DFT results

We ran optB88-vdW on LiMgIr4Sn4 (space group P21/m) (2 + 2 superlattice) and found that its DOS within ~0.4 eV of E_F is 0.413 states/eV per atom. When hexagonal Mo2NbRu3 (space group P-6m2) is calculated with SOGGA11, the DOS within ~0.4 eV of E_F is 0.984 states/eV per atom. We ran DFT (r2SCAN) on orthorhombic CoIrW2 (space group Pmma) (2 + 2 superlattice) and found that its DOS within ~0.4 eV of E_F is 0.744 states/eV per atom. When orthorhombic Fe2Ni5Pd5 (space group Pmma) (2 + 2 superlattice) is calculated with DFT (r2SCAN), the DOS within ~0.4 eV of E_F is 0.760 states/eV per atom, the spin polarisation in the vicinity of the Fermi level is -61.74 % and the largest local spin magnetic moment μ_spin is 3.395 μ_B. We ran hybrid DFT (HSE06) on rhombohedral C3Mo4 (space group R-3m) and found that its DOS within ~0.4 eV of E_F is 0.386 states/eV per atom. We ran optPBE-vdW on NiAs-type CuSn and found that its DOS within ~0.4 eV of E_F is 0.332 states/eV per atom. We ran DFT (r2SCAN) on rhombohedral AgAuMg4NiRh (space group R3m) (1 + 1 superlattice) and found that its DOS within ~0.4 eV of E_F is 0.426 states/eV per atom. We ran DFT-PBEsol on tetragonal Nb2NiRu (space group P4/mmm) (1 + 1 superlattice) and found that its DOS within ~0.4 eV of E_F is 0.901 states/eV per atom. When rhombohedral B2Ga2N3Sb (space group R3m) is calculated with optB88-vdW, the DOS within ~0.4 eV of E_F is 0.102 states/eV per atom. We ran optB88-vdW on cubic GaIrRuTi (space group F-43m) (1 + 1 superlattice) and found that its DOS within ~0.4 eV of E_F is 0.289 states/eV per atom. When trigonal ordered Hf0.5Ti0.5Cl3 (space group P-31m) is calculated with rev-vdW-DF2, the DOS within ~0.4 eV of E_F is 0.510 states/eV per atom. We ran DFT (LDA) on monoclinic Cd2SSe4Te (space group C2/m) (1 + 1 superlattice) and found that its DOS within ~0.4 eV of E_F is 0.230 states/eV per atom. When monoclinic Al2CuRu2 (space group P2/c) (2 + 2 superlattice) is calculated with DFT-PBEsol, the DOS within ~0.4 eV of E_F is 0.659 states/eV per atom. We ran DFT (LDA) on trigonal CNbZr (space group P-3m1) (4 + 4 superlattice) and found that its DOS within ~0.4 eV of E_F is 0.764 states/eV per atom. When tetragonal Ag2AlCo4Sn (space group P4/mmm) (1 + 1 superlattice) is calculated with MS0, the DOS within ~0.4 eV of E_F is 0.491 states/eV per atom, the spin polarisation in the vicinity of the Fermi level is -29.53 % and the largest local spin magnetic moment μ_spin is 1.552 μ_B. We ran hybrid DFT (HSE06) on tetragonal FeNiRh2Zr8 (space group P422) (1 + 1 superlattice) and found that its DOS within ~0.4 eV of E_F is 0.830 states/eV per atom. We ran DFT-PBEsol on tetragonal CoNi (space group P4/nmm) (2 + 2 superlattice) and found that its DOS within ~0.4 eV of E_F is 1.196 states/eV per atom, its spin polarisation in the vicinity of the Fermi level is -59.90 %, its largest local spin magnetic moment μ_spin is 1.603 μ_B, its magneto-crystalline anisotropy energy per atom (positive values indicate an easy axis) is -0.017 meV per atom, its magneto-crystalline anisotropy energy (MAE) per volume (positive values favour an easy axis) is -0.270 MJ/m³ and its orbital part of the moment on the most strongly magnetic element is 0.070 μ_B. Experimentally, Co0.5Ni0.5 (alloy, Fm-3m) has a magnetic anisotropy constant of -0.0108 MJ/m³ (293 K, K1; composition in %). Experimentally, CoNi (Fm-3m) has an ordered moment of 1.8 μB (for Co, neutron diffraction). When CoPt2NiAl4 (space group Pmmm) is calculated with rVV10, the DOS within ~0.4 eV of E_F is 0.453 states/eV per atom, the spin polarisation in the vicinity of the Fermi level is -10.07 % and the largest local spin magnetic moment μ_spin is 0.801 μ_B. We ran DFT (LDA) on monoclinic CrLiNaSe4Ti (space group P2) (2 + 2 superlattice) (remark: doubtful) and found that its DOS within ~0.4 eV of E_F is 0.527 states/eV per atom. We ran DFT (LDA) on orthorhombic AuCoCuSn (space group Pmmm) and found that its DOS within ~0.4 eV of E_F is 0.665 states/eV per atom. When tetragonal Ir2Mg2TiVZn2 (space group P-4m2) (1 + 1 superlattice) is calculated with hybrid DFT (HSE06), the DOS within ~0.4 eV of E_F is 0.446 states/eV per atom. When Cr2Ir2CoNi (space group Pm) (1 + 1 superlattice) is calculated with DFT (LDA), the DOS within ~0.4 eV of E_F is 0.989 states/eV per atom. We ran hybrid DFT (HSE06) on tetragonal AuCu2GaSe4 (space group I-42m) and found that its DOS within ~0.4 eV of E_F is 0.467 states/eV per atom. We ran BEEF-vdW on Hf4Fe3Ir (space group P4/mmm) and found that its DOS within ~0.4 eV of E_F is 0.583 states/eV per atom, its spin polarisation in the vicinity of the Fermi level is 40.30 %, its largest local spin magnetic moment μ_spin is 0.629 μ_B, its magneto-crystalline anisotropy energy per atom (positive values indicate an easy axis) is -0.006 meV per atom, its magneto-crystalline anisotropy energy (MAE) per volume (positive values favour an easy axis) is -0.060 MJ/m³ and its orbital part of the moment on the most strongly magnetic element is 0.012 μ_B.